Calculated properties

When the etch step (*O)SnF3 + HF(g) + H2O(g) → *OH + H2O(g) + SnF4(g) (HF breaking the last Sn-O back bond, with H2O as the proton's relay; once the site has reacted with 2 HF; Sn in place of the reacting Si atom; the site also has a dative bond to *OH) on α-cristobalite SiO2(101) slab terminated by 4.9 single Si–OH groups per nm² of surface (A_cell = 1.63 nm²) is calculated with r2SCAN+rVV10 (remark: a lower adsorbed state, with the proton already passed, may exist; a proton is already shared or passed in the adsorbed state), the ZPE correction to the coadsorption energy of both molecules before reaction is 0.16 eV.